r2SCAN predicts that an O atom (bonded to 2 Ga and 1 Zn; 3.14 Å from the defect) at an O vacancy holding one H (charge -1; as H on metal; the missing O was bonded to 2 In, 1 Ga and 1 Zn; nearest metals Zn at 1.8 Å, Ga at 1.9 Å, In at 2.0 Å, In at 2.6 Å and In at 3.8 Å) in low-density amorphous structure of InGaZnO<sub>4</sub> at 5.24 grams per cubic centimetre (remark: such values missed their lab check; a learned potential made the glass; it may ionize in a larger cell; metals trap two of the electrons, and in HSE06 such forms are almost never as stable as charge +1) has a ¹⁷O quadrupole coupling constant (C_Q) of 4.94 MHz and an EFG asymmetry parameter η of 0.39.